Simulation summary

hybrid DFT (HSE06) predicts that migration of the S$_\text{O}$–V$_\text{O}$ pair in wurtzite beryllium monoxide (doubly positive) has a migration barrier (within the (0 0 1) plane) of 2.53 eV and a top of the highest hop in which the guest moves of 1.02 eV.
r2SCAN+rVV10 with HSE06 band edges predicts that interstitial Sb in Ga2AlSb3 (I-4m2) has an emission width at 300 K (hole capture at charge -1) of 0.18 eV.